Calculated properties

Within harmonic transition-state theory on optB88-vdW//rev-vdW-DF2, the reaction Ru(Me-amd)2(CO)2* → Ru(CH3NC(CH3)NCH2)(Me-amd)(CO)2* + H* on Ru(0001) precovered with 5.7 NH per nm² (1.59 nm² cell, Me-amd: N,N'-dimethylacetamidinate) (remark: the same calculation in rev-vdW-DF2 missed its lab check on clean surfaces' barriers; may be too fast, as any rise to the separated fragments isn't counted) is found to have a log10 of the forward rate coefficient in s⁻¹ at 200 °C of 8.6, a log10 of the forward rate coefficient in s⁻¹ at 300 °C of 9.4, a log10 of the forward rate coefficient in s⁻¹ at 400 °C of 10.0 and a log10 of the reactive uptake coefficient at 300 °C, excluding site blocking by the layer of 0.0. Within harmonic transition-state theory on r2SCAN+rVV10//rev-vdW-DF2, the surface reaction CHCCCHO* + O* ⟶ CHCCCO* + OH* on the Ir(100) slab (remark: the same calculation in rev-vdW-DF2 missed its lab check on barriers) is found to have a log10(k_f/s⁻¹) at 200 °C, per site at unit coverages of 0.5, a log10(k_f/s⁻¹) at 300 °C, per site at unit coverages of 2.9, a log10(k_f/s⁻¹) at 400 °C, per site at unit coverages of 4.6 and a lg(k_rev/s⁻¹) at 300 °C, site-normalised, unit coverages of 0.9. Rh(acac)(CO)* → Rh(CO)* + acac* on Rh(100) (acac: acetylacetonate) was studied in harmonic transition-state theory on RPBE//rev-vdW-DF2, where its log10 of the forward rate coefficient in s⁻¹ at 200 °C equals 3.2, its log10 of the forward rate coefficient in s⁻¹ at 300 °C equals 4.8, its log10 of the forward rate coefficient in s⁻¹ at 400 °C equals 6.0 and its lg(k_rev/s⁻¹) at 300 °C, site-normalised, unit coverages equals 7.4. Within harmonic transition-state theory on optB88-vdW//rev-vdW-DF2, the reaction chd* → cyclo[CH2CHCHCHCHCH]* + H* on Mo(110) precovered with 2.3 (EtCp) per nm² (1.75 nm² cell, chd: 1,3-cyclohexadiene) (remark: the same calculation in rev-vdW-DF2 missed its lab check on clean surfaces' barriers; may be too fast, as any rise to the separated fragments isn't counted) is found to have a log10 of the forward rate coefficient in s⁻¹ at 200 °C of 12.1, a log10 of the forward rate coefficient in s⁻¹ at 300 °C of 12.3 and a log10 of the forward rate coefficient in s⁻¹ at 400 °C of 12.4.